DFT results

We ran r²SCAN+rVV10//rev-vdW-DF2 on CH₃CHOH on Ru(0001) with 0.6 p-cymene nm⁻² preadsorbed (1.59 nm² cell, cymene: p-cymene) (remark: the same calculation in rev-vdW-DF2 missed its lab check on clean surfaces; the clean surface's cell may differ in width) and found that its weakening of adsorption relative to the clean surface (positive if weaker) is 0.15 eV.

We ran optB88-vdW//rev-vdW-DF2 on CH2 adsorbed on Mo(110) precovered with 1.7 PhEt per nm² (1.75 nm² cell, PhEt: ethylbenzene) (remark: the same calculation in rev-vdW-DF2 missed its lab check on clean surfaces; the search may have missed a lower arrangement of the layer; the clean surface's cell may differ in width) and found that its weakening of adsorption relative to the clean surface (positive if weaker) is -0.01 eV.

We ran optB88-vdW//rev-vdW-DF2 on HCOO adsorbed on Ir(211) precovered with 1.6 (Cp) per nm² (1.82 nm² cell) (remark: the same calculation in rev-vdW-DF2 missed its lab check on clean surfaces; the clean surface's cell may differ in width) and found that its weakening of adsorption relative to the clean surface (positive if weaker) is 0.01 eV.